YNi2(100)/Sb2S3(100) by r2SCAN+rVV10 => shortest interfacial contact distance 2.16 Å, dipole potential step across the interface -1.66 eV